{"compound": "ScCoC", "space_group": "P42/mmc, No. 131", "system": "AFM, alternating (001) planes", "method": "r²SCAN-L", "remark": "doubtful", "net magnetization [Bohr magnetons per atom]": 0.00}
{"compound": "VPt2SSe5", "space_group": "P3m1", "system": "spins ferromagnetic", "method": "mBEEF", "calculated electronic band gap [eV]": 0.00}
{"compound": "HfCo5", "space_group": "Cmmm", "method": "DFT (PBEsol)", "net magnetization [Bohr magnetons per atom]": 0.90}
{"compound": "Rh3Zn2Sb", "space_group": "P-3m1", "system": "-2.4% uniaxial strain along [11-20], other dimensions held", "method": "mBEEF", "density of states N(E) averaged over approximately E_F ± 0.2 eV [states/eV per atom]": 0.483}